Simulation summary

compound & space group & case & functional & remark & result \\
\hline
α-Al2O3 & R-3c & C on Al's site next to Y on Al's site, charge +1, C1 symmetry, local vibrational mode: the 3rd highest of 3, mostly of atoms other than the defect's C & PBEsol at r2SCAN's lattice & its lab check passed, but had no case like this & harmonic wavenumber 1043 cm-1 \\
amorphous In-Zn-O with In:Zn = 2:1 & - & O atom (bonded to 2 In and 1 Zn; to 2 In and 2 Zn without the defect; 3.81 Å from the defect) at an O vacancy (charge +2; the missing O was bonded to 3 In and 1 Zn; nearest metals Zn at 1.9 Å, In at 2.3 Å, In at 2.6 Å, In at 2.7 Å and In at 3.2 Å) & HSE06 on r2SCAN geometries & such values missed their lab check; a learned potential made the glass & quadrupole coupling C_Q of ¹⁷O 4.03 MHz \\
a-InGaZnO$_{4}$ (cooled at 3 K/ps) with interstitial H & - & 168-atom sample no. 4, Fermi level at the conduction band minimum, against ½H2 & DD-PBE0 & a learned potential made the glass; not checked against measurements & formation energy at the most stable site (charge +1) -0.53 eV; formation energy at the most stable site (charge -1, counting only the hydride at -1) 0.52 eV; formation energy at the most stable site (charge -1, as a hydroxyl beside two trapped electrons) 0.19 eV \\
aqueous reaction in which the HO$_{2}$⁻ anion oxidizes the germanium–silicon bond of the SiGe model cluster GeH$_{2}$(SiH$_{3}$)-SiH$_{3}$ & - & no further explicit waters, etchant at 1 mol/L, multistep oxidation & r2SCAN-D4/SMD//B3LYP-D4 & this method missed its lab check; with so few waters the separated reactants lie too high, so the etchant seems too reactive & Gibbs energy of the reactant complex relative to the separated reactants (25 °C) 23.2 kJ/mol; Gibbs energy of the first transition state relative to the separated reactants (Si-O forms, 25 °C) 25.2 kJ/mol; Gibbs energy of the intermediate relative to the separated reactants (with the bond whole, 25 °C) -28.7 kJ/mol; Gibbs energy of the second transition state relative to the separated reactants (Ge-O forms, Ge-Si breaks and O-O breaks, 25 °C) -28.2 kJ/mol; Gibbs energy of the product complex relative to the separated reactants (25 °C) -428.8 kJ/mol \\
Co at the (21-31) twin boundary in hcp Ru & - & one solute atom per 0.93 nm² & RPBE & only its sign in r2SCAN was checked against measurements & Rice-Wang change in the work of separation per solute atom (negative if embrittling) (solute at its most stable site on either fracture surface) -0.17 eV \\
amorphous HfO$_{2}$ at zero adsorbate coverage & - & reaction Hf(tfac)3* + Htfac(g) → Hf(tfac)4* + H* (on O) (tfac = trifluoroacetylacetonate) at a top Hf atom (originally bonded to 5 O), 1.19 nm² cell & HSE06-D3(BJ)//r2SCAN+rVV10 & not checked against measurements; a state may be metastable; crowded by its periodic images; one patch of a glass that a learned potential made & reaction energy of the ligand's uptake -0.49 eV \\
amorphous multicomponent oxide with In, Ga and Zn cations in a mole ratio of 2:1:2 & - & Zn atom (neighbours O at 1.93, 2.01 and 2.03 Å; H at 1.67 Å; nearest metal Zn at 2.74 Å; 1.67 Å from the defect) at an O vacancy holding one H (charge +1; as H on metal; the missing O was bonded to 1 In, 1 Ga and 2 Zn; nearest metals Zn at 2.0 Å, Zn at 2.0 Å, Ga at 2.2 Å, In at 2.9 Å and Zn at 3.1 Å) & LAK ΔSCF on r2SCAN geometries & not checked against measurements; a learned potential made the glass; includes a lasting rearrangement of the glass; without the cell's charged background, about 0.2 eV higher per unit of positive charge & core-level Zn 2p binding-energy shift (relative to its element's mean in the defect-free film) 0.67 eV \\
gas-phase dissociation acnac → CH3C(O)CHC(CH3)N + CH3 & - & parent molecule: the neutral radical of the 4-methylamino-3-penten-2-onato ligand & CCSD(T)//ωB97X-D3(BJ) & not checked against measurements & bond dissociation energy at 0 K 3.04 eV \\
first transition state in the aqueous cleavage of the Si-O bond of Si(OSiH3)2(CH3)-OSiH3 (a cluster model of a low-k organosilicate) by NH3 & - & 3 further explicit waters, etchant at 1 mol/L, associative path; at this point: Si-N forms & B3LYP-D4/C-PCM & - & Si-O distance (bond to the leaving group) 1.708 Å; magnitude of the imaginary frequency 105 cm-1; Si-N distance (forming bond) 2.507 Å; angle between the forming bond and the bond to the leaving group 176 degrees \\
Sn$_{4}$P$_{3}$ & #166 & r2SCAN structure & PBEsol + Boltzmann transport with a constant mean free path & the same calculation in r2SCAN missed its lab check; the mean Hall coefficient's sign depends on the scattering that is assumed & ordinary weak-field Hall coefficient at 295 K (negative if electron-like) (field along a) 2.21 ×10⁻¹⁰ m³/C; ordinary weak-field Hall coefficient at 295 K (negative if electron-like) (field along c) 3.30 ×10⁻¹⁰ m³/C; ordinary weak-field Hall coefficient at 295 K (negative if electron-like) (averaged over directions) 2.57 ×10⁻¹⁰ m³/C \\
amorphous SiO$_{2}$ surface with an OH density of 4.1 nm⁻² & - & reaction O-H* + Hf(MeCp)2Me(OMe) → O-Hf(MeCp)2Me* + MeOH (Hf(MeCp)2Me(OMe) = methoxo(methyl)bis(methylcyclopentadienyl)hafnium) at a full inhibitor layer of (dimethylamino)trimethylsilane (bound by SiMe3(NMe2) + H* → SiC3H9* + C2H7N; 2.8 per nm²), less one molecule per cell,, 1.45 nm² cell & r2SCAN+rVV10 & not checked against measurements; one patch of a glass that a learned potential made; the separated products may be too high; the slab has a lower form & reaction energy (from the separated reactants to the separated products) 0.29 eV \\
polar Pca2₁ phase of Hf$_{0.5}$Zr$_{0.5}$O$_{2}$ with 6.25 cat.% Ge & - & (001) film at +1% biaxial strain, one quasi-random Hf15Zr15Ge2O64 cell, uniform polarization reversal through the tetragonal structure & DFT (LDA) & the same calculation in r2SCAN+rVV10 missed its lab check; the tetragonal structure is distorted; real films switch at far lower fields & intrinsic coercive field from the path's steepest slope (forward) 9.5 MV/cm; intrinsic coercive field from the path's steepest slope (backward) 9.3 MV/cm \\
Si impurity replacing Hf at the 180° DW on (010) in the polar o-phase (Pca2_1) of Hf$_{0.5}$Zr$_{0.5}$O$_{2}$ & - & with the tetragonal pattern kept and the polar layers in register, cations ordered in planes that alternate along c, charge 0, defect at (0, 0, 0) of the non-polar parent's cell, one defect per 53 Å² of wall, wall moving with oxygen staying in its cation tetrahedron & r2SCAN on r2SCAN+rVV10 geometries & not checked against measurements & barrier for the same area of wall without the defect 0.158 eV \\
clean TiN(100) surface & - & reaction MoCl5 → MoCl4* + Cl* at a full inhibitor layer of acetylacetone (enol) (bound by Hacac → C5H7O2* + ½ H2; 3.4 per nm²), less one molecule per cell,, 1.78 nm² cell, gas at 10 Pa & transition-state theory on optB88-vdW//r2SCAN+rVV10 & not checked against measurements; an unconfirmed saddle; with estimated vibrations & Arrhenius activation energy of the reaction from the adsorbed state (400 °C) 0.39 eV; log10 of the rate constant of the reaction from the adsorbed state in s⁻¹ (400 °C) 10.3; log10 of the reverse rate constant in s⁻¹ (400 °C) -3.2; log10 of the reaction probability per collision (400 °C) 0.0 \\
bare (110) face of tungsten & - & reaction HfCp(OMe)3 → C8H13HfO3* + H* (by C-H scission; HfCp(OMe)3 = (cyclopentadienyl)trimethoxohafnium) at a full inhibitor layer of acetic acid (bound by AcOH → C2H3O2* + ½ H2; 7.4 per nm²), 1.48 nm² cell, gas at 10 Pa & transition-state theory on rev-vdW-DF2//r2SCAN+rVV10 & not checked against measurements; the inhibitors move aside, over an unknown barrier; with estimated vibrations & Arrhenius activation energy of the reaction from the adsorbed state (250 °C) 2.78 eV; log10 of the rate constant of the reaction from the adsorbed state in s⁻¹ (250 °C) -19.7; log10 of the reverse rate constant in s⁻¹ (250 °C) 9.3; log10 of the reaction probability per collision (250 °C) -34.6 \\
the gas-phase oxidative addition Ru(CO)3 + CH3CH2I → Ru(C2H5)I(CO)3 & - & - & CCSD(T)//ωB97X-D3(BJ) & the same calculation in ωB97M-V missed its lab check on transition metals' reaction enthalpies & reaction enthalpy at 298 K -224.7 kJ/mol \\